Simulation summary

Formula & Space group & Method & Elastic tensor component C$_{44}$ [GPa] & Poisson's ratio (Voigt–Reuss–Hill average) & Longitudinal sound velocity v$_{l}$ (polycrystalline) [km/s] & Polycrystalline transverse sound velocity [km/s] & Debye temperature from elastic constants [K] \\
\hline
Cd$_{6}$S$_{4}$SeTe & P3m1 & Stillinger-Weber (force field) & 31.72 & 0.250 & 4.415 & 2.547 & 281.9 \\